compound & space group & case & theory & remark & result \\
\hline
hexagonal TiTaSi2 & P-6m2 & (11-20) slab, 5.8 Å thick & PBE & - & electron work function 3.01 eV \\
tetragonal V2CrFe & P4/mmm & (110) slab, 8.1 Å thick & PBE & doubtful: it includes the strain energy of another functional's geometry & surface energy 2.89 J/m2 \\